Calculated properties

cubic silicon (space group Fd$\bar{3}$m), tantalum interstitial at the 90° Shockley partial, Burgers vector 1/6⟨112⟩, line along ⟨110⟩, glide plane (111), core structure: glide set, with the double-period reconstruction, one defect per 15.4 Å of line / r2SCAN (remark: this method missed its lab check) / binding energy to the dislocation in charge state 0 (positive = attractive) 0.80 eV / binding energy to the dislocation in charge state +1 (positive = attractive) 0.77 eV / binding energy to the dislocation in charge state -1 (positive = attractive) 0.79 eV